Simulation summary

When a neutral S vacancy in a sheet of WSTe (36-atom cell, from the pure elements) is calculated with r²SCAN+D3(BJ)+SOC (remark: doubtful: it includes the strain energy of another functional's geometry), the ΔEf is 3.2 eV.

When a neutral Al vacancy (site 3 of 4) in GaAl7N8 [Fmm2, orthorhombic] (relative to the pure elements, supercell of 48 atoms) is calculated with AM05 (remark: doubtful: it includes the strain energy of another functional's geometry), the ΔEf is 8.1 eV.

When a neutral Ga interstitial in In3GaAs3Sb [P1] (32-atom cell, from the pure elements) is calculated with HSE06 (remark: doubtful: it includes the strain energy of another functional's geometry), the ΔEf is 2.0 eV.

We ran PBEsol on a neutral Ge vacancy (next to 1 S and 5 Te) in Ge6SSeTe4 [P1, triclinic] (relative to the pure elements, supercell of 24 atoms) and found that its ΔEf is 0.5 eV.

We ran r2SCAN on a neutral Bi vacancy in CaMg2PBi [P3m1] (45-atom cell, from the pure elements) and found that its ΔEf is 2.7 eV.

When a neutral Ga vacancy (site 1 of 3) in Mg6Ga5Al [Immm, orthorhombic] (relative to the pure elements, supercell of 36 atoms) is calculated with r2SCAN, the ΔEf is 0.7 eV.

We ran HSE06 on a neutral Pt vacancy (site 2 of 4) in Ca2Pt7CuP3 [I-4m2, tetragonal] (relative to the pure elements, supercell of 26 atoms) (remark: doubtful: it includes the strain energy of another functional's geometry) and found that its ΔEf is 2.0 eV.

We ran HSE06 on a neutral S vacancy (next to 3 W) in TaWS2Se2 [R3m, rhombohedral] (relative to the pure elements, supercell of 24 atoms) (remark: doubtful: it includes the strain energy of another functional's geometry) and found that its ΔEf is 3.7 eV.

When a neutral interstitial B atom in HfTi2AlN [Cmcm, orthorhombic] (relative to the pure elements, supercell of 30 atoms) is calculated with PET-OMat-S (machine-learned potential), the ΔEf is 0.7 eV.

When neutral Mg on the In site (next to 3 Ca and 6 Mg) in CaMgIn [P31m, trigonal] (relative to the pure elements, supercell of 27 atoms) is calculated with r2SCAN, the ΔEf is 1.2 eV.

When a neutral Ga vacancy (site 5 of 6) in InGa6As7 [Cm, monoclinic] (relative to the pure elements, supercell of 42 atoms) is calculated with vdW-DF2 (remark: doubtful: it includes the strain energy of another functional's geometry), the ΔEf is 2.0 eV.

When a neutral O self-interstitial in Ir2HgO6 [P-31m, trigonal] (relative to the pure elements, supercell of 27 atoms) is calculated with LDA (remark: doubtful: it includes the strain energy of another functional's geometry), the ΔEf is 0.5 eV.